With r2SCAN+rVV10//rev-vdW-DF2, we obtain for Al(CH3)ClI adsorbed on θ-CuAl2(001) with Al termination (remark: the same calculation in rev-vdW-DF2 missed its lab check) an adsorption energy E_ads (negative = bound) of -1.80 eV and an energy of formation from Al(s), CH4(g), HCl(g), HI(g) and H2(g) of -3.23 eV.
With rev-vdW-DF2//r2SCAN+rVV10, we obtain for SF6(ads) on surface-fluorinated monoclinic-phase ZrO2(-111) with 18.0 F per 100 Å² (coverage 0.75 per nm², intact) (remark: not checked against measurements; the surface is metastable, as it has a lower form) an adsorption energy (negative if bound) of -0.20 eV.